Calculated properties

amorphous Si3N4 with 4.3 NH2 and 4.3 NH per nm², reaction N-H* + Ru(EtCp)2 → N-Ru(EtCp)* + EtCpH (Ru(EtCp)2 = bis(ethylcyclopentadienyl)ruthenium) at a full inhibitor layer of acetic acid (bound by AcOH + NH2* → C2H3O2* + NH3; 4.3 per nm²), 1.16 nm² cell, gas at 10 Pa by transition-state theory on r2SCAN+rVV10 (remark: not checked against measurements; a spectator ligand has slipped on or left its metal; its edge-sharing tetrahedra may be unusually reactive; one patch of a glass that a learned potential made; the slab has a lower form; with estimated vibrations) => Arrhenius activation energy at 250 °C, relative to the adsorbed state 2.94 eV, log10 A (s⁻¹), reaction from the adsorbed state, 250 °C 12.9, log10 of the first-order rate constant for reaction of the adsorbed species, in s⁻¹, at 250 °C -15.4, base-10 logarithm of the reverse rate coefficient in s⁻¹ at 250 °C 6.6, log10 of the fraction of impinging molecules that react at 250 °C -26.5
hydrogen-terminated silicon (110) surface with one H atom on each topmost Si, reaction Si-H* + BCl3 → Si-BCl2* + HCl, 1.25 nm² cell, gas at 10 Pa by transition-state theory on rev-vdW-DF2//r2SCAN+rVV10 (remark: this method missed its lab check on sticking probabilities; with estimated vibrations) => log10 of the first-order rate constant for reaction of the adsorbed species, in s⁻¹, at 250 °C -5.7
m-Hf0.5Zr0.5O2 (111) slab in vacuum (P21/c, 5 cation layers), Hf and Zr in alternate planes, with 4 HF taken up on each face per 49 Å² cell by r2SCAN+rVV10 (remark: the same calculation in HSE06 missed its lab check; sensitive to the arrangement of H; the k-mesh can miss a band edge) => ionization energy (IE) from the bulk VBM to the higher of the two faces' vacuum levels 7.56 eV, ionization energy from the bulk VBM at the surface with the lower vacuum level 7.51 eV
Si:HfO2 (monoclinic P21/c, 12.5% cation substitution, dopants clustered on adjacent sites), stress-free, Hf28Si4O64 cell by r2SCAN (remark: the monoclinic phase is strongly distorted) => direction-averaged clamped-strain static permittivity 23.7, lowest principal static dielectric constant at constant strain 16.4, ε_2^S (static, ε_1^S ≤ ε_2^S ≤ ε_3^S, principal values) 19.2, highest principal static k value at fixed strain 35.6
Ce-substituted Pca2₁ HfO2, 6.25% of cation sites, (111) film at +3% biaxial strain, one quasi-random Hf30Ce2O64 cell, uniform polarization reversal with oxygen crossing the cation planes, through Pbcm by LDA (remark: the same calculation in r2SCAN+rVV10 missed its lab check; real films switch at far lower fields) => forward-switching intrinsic E_c, from the steepest gradient of the energy–polarization path 19.7 MV/cm, intrinsic switching field from the maximum slope of the energy path, backward 19.6 MV/cm
isolated Ca⁰–La⁰ atom pair, lowest electronic state found, head-on collision, by centre-of-mass energy by scalar-relativistic Hartree-Fock (remark: not checked against measurements) => minimum interatomic separation R_min in a collision at 1 eV 2.711 Å, minimum interatomic separation R_min in a collision at 3 eV 2.313 Å, minimum interatomic separation R_min in a collision at 10 eV 1.902 Å, minimum interatomic separation R_min in a collision at 30 eV 1.544 Å, minimum interatomic separation R_min in a collision at 100 eV 1.171 Å, minimum interatomic separation R_min in a collision at 300 eV 0.880 Å
isolated Zn⁰–W⁰ atom pair, lowest electronic state found, relative to the separate atoms by scalar-relativistic Hartree-Fock (remark: not checked against measurements; lacks spin-orbit coupling, which matters here) => V(r = 1 Å) 164.0 eV, V(r = 1.1 Å) 105.1 eV, V(r = 1.2 Å) 68.79 eV, V(r = 1.3 Å) 46.01 eV, V(r = 1.4 Å) 31.57 eV, V(r = 1.5 Å) 21.62 eV
the reaction SiH2CH3* → CH3* + SiH2* on Si-terminated tetragonal MoSi2(112) by RPBE//rev-vdW-DF2 (remark: only an estimate, as no saddle converged) => activation energy from the adsorbed reactant 1.15 eV
4H-SiC in P63mc, Cu on Si's site, 4H polytype, charge -2, spin 1/2, on the hexagonal site of Si, about Cs symmetry, nucleus: C with 4 Si at 1.88 to 1.91 Å, 4.75 Å from the atom with the most spin, mean of 2 alike by r2SCAN on HSE06 geometries (remark: in a test radical the isotropic part was over 25% off the all-electron value) => carbon-13 contact hyperfine coupling 13.4 MHz, b(¹³C) (where A∥ = a + 2b) 4.66 MHz
isolated Ru atom on free-standing monolayer h-BN with a four-atom hole (one N and its 3 neighbours) passivated by one H on each of its 6 rim atoms, where it lands by r2SCAN+rVV10 => Q_B(Ru) 0.21 e, Hirshfeld atomic spin moment, Ru 1.85 Bohr magnetons, net magnetic moment (spin) 2 Bohr magnetons, nearest-neighbour Ru–B distance 2.23 Å, nearest-neighbour Ru–N distance 2.34 Å
ferroelectric LN, Na(i) by r2SCAN (remark: the guest may have taken a host atom's site) => distance between Na and its nearest neighbor O in the +1 charge state 2.13 Å
InAl7N8 in Cm, #8, Be(Al), an ordered alloy, on the 4b site with 4 N neighbours at a mean 1.89 Å by HSE06 => distance between Be and its nearest neighbor N in the 0 charge state 1.67 Å, off-center displacement of Be (charge state 0) 0.44 Å, distance between Be and its nearest neighbor N in the -1 charge state 1.77 Å, off-center displacement of Be (charge state -1) 0.04 Å